crystal & space group & system & functional & frequency of the lowest Γ-point optical mode (negative values denote imaginary frequencies) [cm-1] & mean electronic dielectric constant ε_∞ & static refractive index n(0) averaged over directions \\
\hline
B2S3 & Cmc21 & +1% uniaxial strain along [100], other dimensions held & DFT-PBEsol & 153.2 & 7.486 & 2.736 \\